DFT results

hybrid DFT (HSE06) predicts that monoclinic Sr₂CP₂ClBr in Cm has an energy of formation of -1.2 eV/atom.
hybrid DFT (HSE06) predicts that GaTaO4 in Cmmm has an energy of formation of -2.5 eV/atom.
vdW-DF-cx gives hexagonal VRuSi in P6₃/mmc (remark: doubtful: it includes the strain energy of another functional's geometry) an energy of formation of -0.5 eV/atom.
r2SCAN-L predicts that orthorhombic CaZn₂AlSi in Imm2 has an energy of formation of -0.3 eV/atom.
r2SCAN+D4 gives tetragonal Ba₂LaAgF₈ in I4/mmm an energy of formation of -3.8 eV/atom.
DFT (PBEsol) predicts that Ti3S2Se3Te in P3m1 (remark: doubtful: it includes the strain energy of another functional's geometry) has an energy of formation of -1.1 eV/atom.
LAK gives rhombohedral Ga₅PAs₃Sb in R3m (remark: doubtful: it includes the strain energy of another functional's geometry) an energy of formation of -0.4 eV/atom.
vdW-DF predicts that tetragonal Ag₃H₂F in I4/mmm has an energy of formation of -0.2 eV/atom.
r2SCAN+D3(BJ)-ATM gives monoclinic Sr₂ZnO₂Br₂ in C2/m an energy of formation of -2.5 eV/atom.
DFT (PBEsol) gives cubic ordered YGa₀.₅Al₀.₅ in Fm-3m an energy of formation of -0.5 eV/atom.
DFT (LDA) gives orthorhombic ZrCoZn in Cmcm an energy of formation of -0.4 eV/atom.
HSE06+D3(BJ) gives trigonal Zr₂SnSSe₅ in P3m1 an energy of formation of -1.2 eV/atom.
DFT (r2SCAN) gives Ba2GeTe4 in P21/m an energy of formation of -1.2 eV/atom.
DFT (PBEsol) gives monoclinic strontium gallate in P2₁ an energy of formation of -2.3 eV/atom.
hybrid DFT (HSE06) predicts that cubic RhSi₂ in Fm-3m has an energy of formation of -0.6 eV/atom.
r2SCAN+D3(BJ)-ATM gives V2Cu2C in R-3m an energy of formation of -0.2 eV/atom.